First-principles data

At the RPBE level, a Ga dangling bond (backed by three N) near the interface of SiO2 on the polar faces of GaN (0.7 Å into the GaN from interface 1, the Ga face, (0001), of GaN against SiO2, total charge 0, reaction: Ga• + H2 → Ga-H + H) (remark: one path at one site in one model; not checked against measurements) shows a ΔE of reaction, isolated reactants to isolated products of 1.53 eV.
According to r2SCAN+rVV10, a Ge dangling bond bonded to two Si atoms and one Ge atom near the interface between SiO$_{2}$ and fully relaxed Si$_{0.25}$Ge$_{0.75}$(001) (1.4 Å into the Si0.25Ge0.75 from interface 1, total charge 0, reaction: Ge• + HF → Ge-F + H) (remark: one path at one site in one model; not checked against measurements) has a ΔE of reaction, isolated reactants to isolated products of 1.17 eV.
According to HISS, a threefold-coordinated N with a dangling bond (bonded to three Ga) near the Al$_{2}$O$_{3}$/GaN(0001) interface (1.1 Å into the GaN from interface 2, the N face, (000-1), of GaN against Al2O3, total charge 0, reaction: N• + H2 → N-H + H) (remark: one path at one site in one model; not checked against measurements) has a ΔE of reaction, isolated reactants to isolated products of -0.34 eV.